We ran harmonic transition-state theory on RPBE//rev-vdW-DF2 on Ru(PF3)* dissociation to Ru* + PF3* over Al/Ru-terminated RuAl(110) and found that its log10 kf(200 °C) in s⁻¹ is 8.5, its log10 kf(300 °C) in s⁻¹ is 9.1, its log10 kf(400 °C) in s⁻¹ is 9.6 and its lg(k_rev/s⁻¹) at 300 °C, site-normalised, unit coverages is 5.3. We ran HSE06 on r2SCAN geometries on an O atom (bonded to 3 In and 1 Zn; 3.99 Å from the defect) at an O vacancy (charge 0; the missing O was bonded to 3 In; nearest metals In at 1.8 Å, In at 1.9 Å, In at 2.4 Å, Zn at 3.0 Å and In at 3.8 Å) in amorphous In-Zn oxide (In:Zn = 5:1) (remark: such values missed their lab check; a learned potential made the glass) and found that its NQCC C_Q for ¹⁷O is 1.54 MHz. When the fourth transition state in the aqueous cleavage of the Si-N bond of Si(OSiH3)2(NH2)-NHSiH3 (a cluster model of silicon oxynitride) by two HF (3 further explicit waters, etchant at 1 mol/L, its parts already together, associative path; at this point: Si-N breaks) is calculated with ωB97M-V/SMD//B3LYP-D4, the Wiberg bond index of the Si–N bond to the leaving group is 0.07, the IAO partial charge of the central Si is 1.93 e and the q_IAO(leaving N) is -1.01 e. When a Zn atom (bonded to 4 O; 3.37 Å from the defect) at an O vacancy holding one H (charge -1; as H on metal; the missing O was bonded to 2 Ga and 1 Zn; nearest metals Ga at 1.6 Å, Zn at 1.8 Å, Ga at 3.1 Å, Zn at 3.4 Å and Ga at 3.5 Å) in amorphous Ga-Zn mixed oxide with a molar Ga-to-Zn ratio of 2:1 is calculated with r²SCAN (remark: such values missed their lab check; a learned potential made the glass; metals trap two of the electrons), the ⁶⁷Zn quadrupole coupling constant (C_Q) is 30.0 MHz and the ηQ is 0.18. When a Zn atom (with a share of the trapped electrons; neighbours O at 1.90, 1.96 and 2.10 Å; nearest metal In at 2.61 Å; 3.37 Å from the defect) at interstitial H (charge -1; as a hydroxyl; nearest metals Ga at 2.2 Å, Ga at 2.7 Å, Ga at 2.7 Å, Ga at 2.8 Å and In at 3.0 Å) in a-InGaZnO (In:Ga:Zn = 1:4:1) is calculated with r²SCAN (remark: not checked against measurements; a learned potential made the glass; metals trap two of the electrons, and in HSE06 such forms are almost never as stable as charge +1; includes a lasting rearrangement of the glass; without the cell's charged background, about 0.2 eV higher per unit of positive charge; with the core hole its sign may differ), the Zn 1s XPS binding energy shift (initial-state approximation) referenced to the mean of all Zn sites in the defect-free film is 0.40 eV and the Zn 1s binding energy shift in the initial-state approximation, relative to the same atom without the defect is 0.18 eV. We ran HSE06 ΔSCF on a Si atom (bonded to 1 O at 1.67 Å and 3 N at 1.69 to 1.71 Å; 1.6 Å from the defect's centre; 1.4 Å into the amorphous Si2N2O from the interface) at an N vacancy (charge +1; 0.7 Å into the amorphous Si2N2O from the interface) in a stack of Si2N2O/Si(001) (remark: atoms' shifts narrowly missed their lab check; one small model of the interface; atoms move off their sites; the frozen core made Si's shifts 12% too large in test molecules; includes this model's interface dipole) and found that its Si 2p binding energy minus its mean over interior atoms of the silicon without the defect is 2.66 eV. When the gas-phase dissociative ionization e⁻ + Te(NH2)(NHtBu) → Te(NHtBu) + NH2⁺ + 2 e⁻ is calculated with B2GP-PLYP-D3(BJ)//ωB97X-D3(BJ) (remark: not checked against measurements), the thermochemical threshold at 0 K is 13.26 eV. We ran r2SCAN+rVV10 on the reaction Sn(NMe2)3* + F* → Sn vacancy + SnF(NMe2)3(g) at a top Sn atom (originally bonded to 6 F) on SnF4 (001) (simulation cell with a 1.65 nm² cross-section parallel to the surface) (remark: not checked against measurements; a state may be metastable) and found that its E_des of the etch product is 4.66 eV. When a Nb dopant on an Al site in alpha-alumina (charge +1, spin 1/2, about C1 symmetry, nucleus: O with 3 Al at 1.86 to 1.99 Å and 1 Nb at 2.01 Å, 2.01 Å from the atom with the most spin) is calculated with PBEsol on HSE06 geometries (remark: the sign means little, as η is near 1), the ¹⁷O CQ is 2.44 MHz. We ran r²SCAN on an Au atom inserted into amorphous SiO2 (q = +3, average of the lowest-energy sites of the cells) (remark: this method missed its lab check; a learned potential made the glass; charge or spin leaves the guest in some cells; an electronic state is unsure) and found that its nearest-neighbour distance from Au is 1.99 Å. When an O atom (bonded to 4 In; 3.15 Å from the defect) at interstitial H (charge -1; as H on metal; nearest metals In at 2.0 Å, In at 2.1 Å, In at 2.4 Å, In at 2.8 Å and In at 3.3 Å) in amorphous In2O3 is calculated with r²SCAN (remark: not checked against measurements; a learned potential made the glass; usually not the lowest form at this charge; without the cell's charged background, about 0.2 eV higher per unit of positive charge; with the core hole its sign may differ), the O 1s XPS binding energy shift (initial-state approximation) referenced to the mean of all O sites in the defect-free film is 0.49 eV and the O 1s binding energy shift in the initial-state approximation, relative to the same atom without the defect is 0.01 eV. We ran rev-vdW-DF2 on Zr in place of one Co atom 0.1 Å below the Co/Si-terminated CoSi(100) surface (remark: this method missed its lab check on pure metals) and found that its impurity segregation energy, E(this site) − E(same site type 4.3 Å deep) is -2.62 eV.